DFT results

Formula, Symmetry, Case, Method, Remark, Result
MgRuAs, P-62m, "(10-10) surface, 17.3 Å film", DFT-r2SCAN, -, work function Φ 4.21 eV
YbCdGe, P31m, "In-on-Cd substitution (In_Cd), site fraction 1/9", DFT-r2SCAN, doubtful: two programs disagree under PBEsol, DOS within ~0.4 eV of E_F 2.658 states/eV per atom
Ti2ZnN MAX phase, -, "Pd-on-Zn substitution (Pd_Zn), site fraction 1/8", DFT-HSE06, -, substitution energy E_sub -0.51 eV
ScHfP2, I4_1/amd, "(1 1 0)-oriented surface, film thickness 9.2 Å", DFT-r2SCAN, -, calculated bandgap energy 0.00 eV
GaSnBi, I4mm, -, DFT-PBEsol, -, volume 25.0 Å3/atom
MgGe2I6, C2/m, -, r²SCAN+rVV10, -, lattice parameter along the a axis 18.40 angstrom; cell length b 4.199 angstrom; cell parameter along the c axis 8.467 angstrom; mass density 4.864 g/cc; average nearest-neighbor distance 2.958 angstrom; conventional unit cell angle β 103.6 degrees
CsKZn2As2, P-3m1, "(11-20)-oriented surface, film thickness 8.4 Å", DFT-HSE06, -, specific surface energy 0.37 J/m2
UCdO4, Cmmm, "(0 1 0)-oriented surface, film thickness 10.6 Å", DFT-PBEsol, -, calculated bandgap energy 1.90 eV
LiO, Pnma, "(110) surface, 7.9 Å film", HSE12s, doubtful: it includes the strain energy of another functional's geometry, specific surface energy 0.83 J/m2
Nb2Ru6B, Fm-3m, "Ta-on-Nb substitution (Ta_Nb), site fraction 1/8", DFT-r2SCAN, -, DOS within ~0.4 eV of E_F 0.657 states/eV per atom
Zr2Ti3NbN6, Pm, "neutral Zr antisite on the Ti site (Zr_Ti) (site 1 of 3), 24-atom supercell", DFT-r2SCAN, -, DOS within ~0.4 eV of E_F 0.361 states/eV per atom
AgZn4, Immm, "(0 0 1)-oriented surface, film thickness 13.6 Å", DFT (LDA), doubtful: it includes the strain energy of another functional's geometry, specific surface energy 1.45 J/m2
TlAuI6, C2/m, "(010) surface, 11.2 Å film", optB88-vdW, -, ionization energy 6.06 eV
HfZr2Ta3N6, P3m1, "Na-on-Ta substitution (Na_Ta) (site 1 of 3), site fraction 1/12", r²SCAN+SOC, -, DOS within ~0.4 eV of E_F 0.255 states/eV per atom
MgPd4In3, I4/mmm, "neutral Pd antisite on the Mg site (Pd_Mg), 32 atoms per supercell, pure elements as reference", r²SCAN+D3(BJ)-ATM, -, formation energy E_f 0.92 eV
La2PdCu3Ge4, P-4m2, "neutral Pd antisite on the Cu site (Pd_Cu) (5-fold site), 30-atom supercell", BEEF-vdW, -, DOS within ~0.4 eV of E_F 0.461 states/eV per atom